Q: What does transition-state theory on HSE06-D3(BJ)//r2SCAN+rVV10 give for the reaction C5H7O2* + H2 → Hacac + H* at a full inhibitor layer of acetylacetone (enol) (bound by Hacac + OH* → C5H7O2* + H2O; 2.8 per nm²) on native copper oxide modeled as Cu<sub>2</sub>O(100) with 5.6 bridging OH nm⁻² (in-plane cell area 1.43 nm², pressure of the gas 10 Pa) (remark: r2SCAN+rVV10 missed its lab check on layers' densities and losses; a higher saddle may lie on the way)?
A: The log10(net TOF / s⁻¹) at 150 °C, without competing reactions is -8.7, the log10(net TOF / s⁻¹) at 250 °C, without competing reactions is -6.5, the log10(net TOF / s⁻¹) at 350 °C, without competing reactions is -5.0 and the log10(net TOF / s⁻¹) at 450 °C, without competing reactions is -3.9.